Simulation summary

When a native Pd interstitial (Pd$_\text{i}$) in Pd$_2$Si in P$\bar{6}$2m, no. 189 is calculated with r²SCAN (remark: this method missed its lab check on diffusion in compounds; the crystal distorts easily, so it may depend on the cell), the migration barrier (in the basal plane) is 0.19 eV, the activation energy of diffusion, formation plus migration (in the basal plane, stoichiometric crystal at 300 °C) is 0.96 eV, the migration barrier (along c) is 1.30 eV and the activation energy of diffusion, formation plus migration (along c, stoichiometric crystal at 300 °C) is 2.07 eV.

We ran r²SCAN + a Boltzmann size-effect model on Co$_2$Si$_2$Zr in I4/mmm, no. 139 ((001)-oriented single crystal, current direction [100], completely diffuse boundary scattering at the surfaces) (remark: not checked against measurements; its bulk resistivity comes from a calculation that missed its lab check) and found that its square-wire resistivity at 295 K (5 nm wide) is 52.5 μΩ cm, its square-wire resistivity at 295 K (10 nm wide) is 35.4 μΩ cm and its square-wire resistivity at 295 K (20 nm wide) is 26.1 μΩ cm.

When Cu$_2$Ge$_2$Sr in I4/mmm, no. 139 (r²SCAN geometry) is calculated with r²SCAN+SOC, the mean Fermi velocity is 8.99 ×10⁵ m/s.

We ran ωB97M-V//ωB97X-D3(BJ) on the gas-phase dissociative electron attachment e⁻ + TaCl2Br → TaCl2⁻ + Br (remark: not checked against measurements; a ground state's spin is unsure) and found that its thermochemical threshold energy at 0 K is 2.34 eV.